Q: What does r²SCAN give for v_{As}⁰ in B2AsSb (R3m, #160) (28-atom host supercell)?
A: The calculated electronic gap between occupied and empty levels is 0.000 eV.

Task: estimate the LDA result for Pb_{Cu} in chalcopyrite copper gallium selenide (+0.75% biaxial strain in the (001) plane, 1/8 doping).
Answer: calculated electronic gap between occupied and empty levels 0.000 eV

Q: What does PBE0 give for Co_{Cr} in chromium trifluoride (CrF3) (R-3c, #167) (1-in-8 replacement)?
A: The calculated electronic gap between occupied and empty levels is 2.543 eV, the net μ_spin per cell is 25 μ_B and the maximum local spin moment is 3.348 μ_B.

Q: What does PBE give for Al_{Ge} (site 7 of 9) in Ge3C (Cm, #8) (dopant: Al, 3.7%)?
A: The calculated electronic gap between occupied and empty levels is 0.000 eV.

Task: estimate the PBEsol result for a neutral P vacancy in Al2NP (P3m1) (under -2% of biaxial strain in the (0001) plane (on the ordered crystal's own axes), 36-atom cell).
Answer: calculated electronic gap between occupied and empty levels 0.000 eV

Q: What does PBEsol give for SnPbS2 (P4/mmm)?
A: The calculated electronic gap between occupied and empty levels is 0.000 eV.

Task: estimate the optB86b-vdW result for In8P3As5 (Pm, #6).
Answer: calculated electronic gap between occupied and empty levels 0.000 eV

Task: estimate the PBEsol result for As_{Ge} in GeSi3 (Fmm2, #42) (1-in-8 replacement).
Answer: calculated electronic gap between occupied and empty levels 0.000 eV

Q: What does PBEsol give for Sb_{Si} (site 1 of 2) in sodium silicide (NaSi) (C2/c, #15) (1-in-16 replacement)?
A: The calculated electronic gap between occupied and empty levels is 0.000 eV.

Task: estimate the PBE result for Se_{Te}⁰ (site 2 of 2) in Tl8SeS4Te3 (Cmm2, #35) (32-atom host supercell).
Answer: calculated electronic gap between occupied and empty levels 0.000 eV

Task: estimate the PBE result for P substituting for Se (4-fold site) in a sheet of ZrSe3 (1 in 24).
Answer: calculated electronic gap between occupied and empty levels 0.000 eV

Task: estimate the PBE result for O_{N} (site 4 of 4) in InGa3N4 (P3m1, #156) (dopant: O, 25%).
Answer: calculated electronic gap between occupied and empty levels 0.000 eV